hafnium oxide [Pca21, orthorhombic], defect pair of a Sr-for-Hf substitution and a Ta-for-Hf substitution, charge -2, spin 1/2, about C1 symmetry, nucleus: Sr with 8 O at 2.27 to 3.05 Å, part of the defect, 3.7 Å from the atom with the most spin
functional: HSE
remark: the electron may be partly the host's own; the isotropic part lacks core polarization
smallest-magnitude principal value of the ⁸⁷Sr hyperfine tensor: -0.03 MHz
principal HFCC A(⁸⁷Sr), intermediate in magnitude: 0.03 MHz
⁸⁷Sr principal hyperfine coupling constant of largest magnitude: -0.27 MHz